DFT results

- MgO (Fm-3m), Rh on Mg's site, charge 0, spin 1/2, about D4h symmetry, nucleus: Rh with 6 O at 2.12 to 2.28 Å, part of the defect and with the most spin: r²SCAN on HSE06 geometries (remark: transition-metal guests' couplings missed their lab check; the orbital term is left out, and may be large) Fermi contact hyperfine coupling of ¹⁰³Rh 61.9 MHz, anisotropic ¹⁰³Rh hyperfine constant b (A∥ = a + 2b) -24.5 MHz
- β-Si3N4, point defect Rh_i, charge 0, spin 1/2, about C1 symmetry, nucleus: Rh with 4 N at 2.38 to 2.58 Å and 2 Si at 2.52 to 2.72 Å, part of the defect and with the most spin: r²SCAN on HSE06 geometries (remark: transition-metal guests' couplings missed their lab check; the orbital term is left out, and may be large) Fermi contact hyperfine coupling of ¹⁰³Rh 107 MHz, anisotropic ¹⁰³Rh hyperfine constant b (A∥ = a + 2b) -20.2 MHz